Computed values

When Ru-site In (In_Ru) in tetragonal Ru2Al3 (I4/mmm, No. 139) (element-rich limits at μi = μi(pure element) or where a vacancy formation energy reaches zero, other compounds neglected) is calculated with r2SCAN (remark: not checked against measurements), the defect formation energy of dissolved In, Ru-rich chemical potentials, bulk In reference is 2.49 eV and the defect formation energy of dissolved In, Al-rich chemical potentials, bulk In reference is 0.58 eV.
We ran PBEsol on r2SCAN geometries on Ca on Cu's site in Cu (Fm-3m) (remark: not checked against measurements) and found that its Ca defect formation energy (reference: elemental bulk Ca) is 1.33 eV.
We ran r2SCAN on an added Rh atom in a-La2O3 (charge state -1, EF at midgap, averaged over the lowest-energy site of each cell) (remark: not checked against measurements; a learned potential made the glass; the glass settled further in some cells) and found that its formation energy in the Rh-rich limit (bulk Rh reference) is 1.95 eV and its solution energy relative to an isolated Rh atom is -3.46 eV.
When N-site Ge (Ge_N) in hexagonal vanadium mononitride (P-6m2, No. 187) is calculated with r2SCAN (remark: not checked against measurements), the E_sol(Ge) vs. bulk Ge and N2 is 7.94 eV.
We ran PBEsol on r2SCAN geometries on an interstitial W atom in organosilicate glass (SiCOH) with 25% CH2 bridges (charge state +3, EF at midgap, averaged over the lowest-energy site of each cell) (remark: not checked against measurements; the glass is a bond-switching model) and found that its formation energy in the W-rich limit (bulk W reference) is 11.18 eV and its solution energy relative to an isolated W atom is 2.04 eV.
When Mo-site Cr (Cr_Mo) in cubic Mo3Al (Pm-3n, No. 223) is calculated with optB86b-vdW on r2SCAN geometries (remark: not checked against measurements), the dissolution energy of Cr with elemental bulk Cr and Mo as reference states is 0.45 eV.
We ran RPBE on r2SCAN geometries on Nb-site K (K_Nb) in hexagonal niobium disilicide (P6222, No. 180) (element-rich limits at μi = μi(pure element) or where a vacancy formation energy reaches zero, other compounds neglected) (remark: not checked against measurements) and found that its defect formation energy of dissolved K, Nb-rich chemical potentials, bulk K reference is 7.17 eV and its defect formation energy of dissolved K, Si-rich chemical potentials, bulk K reference is 5.59 eV.
We ran r2SCAN on interstitial Mn (Mn_i) in hexagonal vanadium aluminium carbide (P63/mmc, No. 194) (remark: not checked against measurements) and found that its Mn defect formation energy (reference: elemental bulk Mn) is 3.50 eV.